DFT results

Formula & Space group & Theory & Result \\
\hline
GaAl3Ni2Co2Ir4Hf4 & Fmm2, No. 42 & PBEsol+DMFT & largest lasting moment of a d shell in the paramagnet 0.746 μB; largest instantaneous moment of a d shell 1.552 μB; mass enhancement of the quasiparticles 1.868 \\
B20 CoSi & P213 & PBEsol+DMFT & largest lasting moment of a d shell in the paramagnet 0.057 μB; largest instantaneous moment of a d shell 1.272 μB \\